Calculated properties

Q: What does DFT (r2SCAN) give for polar orthorhombic (Pca21) ZrO2 with Al on 6.25% of the cation sites and compensating vacancies on 1.56% of the O sites ((001) film at 0% biaxial strain, one quasi-random Zr30Al2O63 cell, single domain, axis 1 the long one and 3 along the polarization as counted from fluorite) (remark: not checked against measurements)?
A: The second-order elastic constant C44 is 67 GPa, the second-order elastic constant C55 is 49 GPa and the second-order elastic constant C66 is 86 GPa.

Q: What does DFT (r2SCAN) give for polar orthorhombic (Pca21) ZrO2 with Nb on 12.5% of the cation sites and compensating vacancies on 3.12% of the cation sites (stress-free, one quasi-random Zr27Nb4O64 cell, single domain, axis 1 the long one and 3 along the polarization as counted from fluorite) (remark: not checked against measurements)?
A: The second-order elastic constant C44 is 73 GPa, the second-order elastic constant C55 is 71 GPa and the second-order elastic constant C66 is 108 GPa.

Task: estimate the r2SCAN+rVV10 result for polar o-phase HfO2 with Zr replacing 25% of the cations plane by plane, in adjacent cation planes normal to its a axis (fully relaxed (zero stress), Hf24Zr8O64 supercell, single ferroelectric domain, Voigt axes 1 ∥ long lattice vector and 3 ∥ P counted from fluorite) (remark: not checked against measurements).
Answer: second-order elastic constant C44 97 GPa, second-order elastic constant C55 98 GPa and second-order elastic constant C66 139 GPa

Q: What does DFT (r2SCAN) give for polar orthorhombic (Pca21) HfO2 with In on 6.25% of the cation sites and Nb on 6.25% of the cation sites (stress-free, one quasi-random Hf28In2Nb2O64 cell, single domain, axis 1 the long one and 3 along the polarization as counted from fluorite) (remark: not checked against measurements)?
A: The second-order elastic constant C44 is 93 GPa, the second-order elastic constant C55 is 87 GPa and the second-order elastic constant C66 is 129 GPa.

Q: What does hybrid DFT (HSE06) give for oxygen-deficient ferroelectric o-phase HfO2 (Pca2_1), uncompensated, O-site vacancy fraction 1.56% (fully relaxed (zero stress), Hf32O63 supercell, single ferroelectric domain, Voigt axes 1 ∥ long lattice vector and 3 ∥ P counted from fluorite) (remark: not checked against measurements)?
A: The second-order elastic constant C44 is 99 GPa, the second-order elastic constant C55 is 92 GPa and the second-order elastic constant C66 is 136 GPa.

Task: estimate the DFT-PBEsol result for Sn-doped polar orthorhombic (Pca2_1) HfO2 with Sn on 6.25% of the cation sites and uncompensated vacancies on 3.12% of the O sites (zero stress, single Hf30Sn2O62 SQS, single domain, axis 1 ∥ long axis, axis 3 ∥ P (fluorite reference)) (remark: not checked against measurements).
Answer: second-order elastic constant C44 83 GPa, second-order elastic constant C55 83 GPa and second-order elastic constant C66 109 GPa

Task: estimate the DFT (LDA) result for polar orthorhombic (Pca21) Hf0.5Zr0.5O2 ((101) film at +2% biaxial strain, one quasi-random Hf16Zr16O64 cell, single domain, axis 1 the long one and 3 along the polarization as counted from fluorite) (remark: not checked against measurements).
Answer: second-order elastic constant C44 83 GPa, second-order elastic constant C55 81 GPa and second-order elastic constant C66 121 GPa

Q: What does DFT (r2SCAN) give for HfO2 (polar orthorhombic Pca2₁) doped with Er on 6.25% of the cation sublattice and charge-balanced by vacancies on 1.56% of O sites (coherently strained (111) film, +2% biaxial, disorder represented by one Hf30Er2O63 quasirandom cell, single ferroelectric domain, 1-axis long, 3-axis parallel to the fluorite-referenced polarization) (remark: not checked against measurements)?
A: The second-order elastic constant C44 is 81 GPa, the second-order elastic constant C55 is 49 GPa and the second-order elastic constant C66 is 100 GPa.